DFT results

Task: estimate the PBEsol result for a 2D slab of CuTe$_2$Cl (biaxial strain ε$_∥$ = +3.6%).
Answer: average nearest-neighbor distance 2.417 Å, vertical height h between the lowest and highest atoms 2.586 Å, min. Te–1NN distance 2.528 Å and longest Te–neighbour distance in the first coordination sphere 2.875 Å

Task: estimate the PBEsol result for ordered Cd$_{0.5}$Hg$_{0.5}$Te (P3m1) (+1% [11$\bar{2}$0] uniaxial strain, lateral dimensions fixed).
Answer: average nearest-neighbor distance 2.821 Å, min. Te–1NN distance 2.818 Å and longest Te–neighbour distance in the first coordination sphere 2.832 Å

Q: What does PBE give for a 2D slab of Bi$_2$As$_4$Se$_6$Te$_3$?
A: The average nearest-neighbor distance is 2.729 Å, the vertical height h between the lowest and highest atoms is 7.216 Å, the lattice parameter a is 4.023 Å, the b-axis lattice constant is 21.07 Å and the As-site bond length averaged over the 6 nearest neighbours is 2.847 Å.

Q: What does PBE give for Nb$_4$CNS$_2$ (P$\bar{3}$m1) (+2.4% [1$\bar{1}$00]/[0001] shear strain)?
A: The average nearest-neighbor distance is 2.291 Å, the min. S–1NN distance is 2.596 Å and the longest S–neighbour distance in the first coordination sphere is 2.665 Å.

Q: What does PBEsol give for In$_2$GeGa$_2$Te$_5$ (R3m) ((0001)-plane biaxial strain: -1.5%, cell clamped out of plane)?
A: The average nearest-neighbor distance is 2.935 Å, the min. Te–1NN distance is 2.861 Å and the longest Te–neighbour distance in the first coordination sphere is 3.055 Å.

Q: What does PBE give for Cd$_2$Zn$_2$PbGeO$_8$ (Pmm2) (+1.5% [100]/[010] shear strain)?
A: The average nearest-neighbor distance is 2.028 Å, the min. Pb–1NN distance is 2.084 Å and the longest Pb–neighbour distance in the first coordination sphere is 2.262 Å.

Q: What does PBEsol give for K2NiF4-type dirubidium manganese tetrafluoride ((001)-plane biaxial strain: +1.5%, cell clamped out of plane)?
A: The average nearest-neighbor distance is 2.302 Å, the min. Mn–1NN distance is 2.079 Å and the longest Mn–neighbour distance in the first coordination sphere is 2.138 Å.

Q: What does LDA give for WTiO4 (Cmmm) (+2.25% uniaxial strain along [001], other dimensions held)?
A: The average nearest-neighbor distance is 1.966 Å, the min. W–1NN distance is 1.950 Å and the longest W–neighbour distance in the first coordination sphere is 2.010 Å.

Q: What does PBEsol give for ordered AlAs$_{0.5}$Sb$_{0.5}$ (C222) (-4.5% [100] uniaxial strain, lateral dimensions fixed)?
A: The average nearest-neighbor distance is 2.482 Å, the min. Sb–1NN distance is 2.605 Å and the longest Sb–neighbour distance in the first coordination sphere is 2.621 Å.

Task: estimate the PBE result for ZnSe (zinc monoselenide) (P6$_3$mc) (in the ZnS lattice).
Answer: average nearest-neighbor distance 2.356 Å and Se-site bond length averaged over the 4 nearest neighbours 2.357 Å

Q: What does rev-vdW-DF2 give for AlPbTe (R$\bar{3}$m) (in the GaPbTe lattice)?
A: The average nearest-neighbor distance is 2.736 Å and the Al-site bond length averaged over the 4 nearest neighbours is 2.718 Å.

Q: What does PBE give for YScInN$_3$ (P$\bar{3}$m1) ((0001)-plane biaxial strain: +3%, cell clamped out of plane)?
A: The average nearest-neighbor distance is 2.388 Å, the min. N–1NN distance is 2.331 Å and the longest N–neighbour distance in the first coordination sphere is 2.455 Å.